DFT results

Mg3Y2Au4 (10-10) surface (No. 164), t_film = 8.2 Å; optB88-vdW; work function: 3.08 eV
Pt5Pd (110) surface (No. 123), t_film = 5.9 Å; DFT-LDA; work function: 5.90 eV